MnAl₅ [P6̄2m], neutral O interstitial defect (Oᵢ), 36-atom cell by r2SCAN+rVV10 (remark: doubtful: the moment doesn't fit the electron count, so bands are partly filled on this k-mesh) → total magnetization of the cell 1.517 Bohr magnetons, maximum spin magnetic moment on a single atom 2.388 Bohr magnetons
Fe3Ni7 [C2/m], (110) surface, 13.4 Å film by PBEsol → density of electronic states g(E) within roughly 0.2 eV on either side of the Fermi level 0.955 states/eV per atom, spin polarization near E_F -62.84 %, maximum spin magnetic moment on a single atom 3.007 Bohr magnetons